DFT results

| formula | symmetry | method | formation energy [eV/atom] |
|---|---|---|---|
| Sc2CF | R-3m | DFT (PBEsol) | -1.70 |
| hexagonal Hf2Ta2C2AsP | P-6m2, hexagonal | DFT (PBEsol) | -0.97 |